{"formula": "ordered Ga0.25In0.75As", "sg": "R3m", "xc": "DFT-PBE", "average volume per atom [Å3/atom]": 28}
{"formula": "2H delafossite AuAlO2", "case": "+1% equibiaxial strain in (0001)", "xc": "SevenNet-0 (machine-learned potential)", "average volume per atom [Å3/atom]": 12}
{"formula": "ordered In0.375Ga0.625P", "sg": "Pm", "xc": "GFN1-xTB (tight binding)", "average volume per atom [Å3/atom]": 24}
{"formula": "AlB5N6", "sg": "P-6m2", "xc": "PBE+D3(BJ)", "average volume per atom [Å3/atom]": 10}